First-principles data

| Compound | Symmetry | Case | Method | Result |
|---|---|---|---|---|
| Sr6AlInO2 | Fm-3m | +1.5% biaxial strain in the (001) plane, other dimensions held | r2SCAN | D(E) averaged from about 0.2 eV below to about 0.2 eV above EF 0.844 states/eV per atom; total energy per atom referenced to zero strain 3.174 meV/atom; average in-plane normal stress (+ tensile, − compressive) 1.260 GPa |
| Mo4IrRhNi2 intermetallic | No. 123 | - | HSE06 | wavenumber of the lowest-lying optical phonon at the Brillouin zone centre (negative if imaginary) 51.69 1/cm |
| Ir3Ga intermetallic | No. 225 | - | PBEsol | magnetic moment per atom 0.09 μB per atom |
| Lu4PAsSb2 | No. 10 | - | r2SCAN | ΔEf -1.45 eV per atom |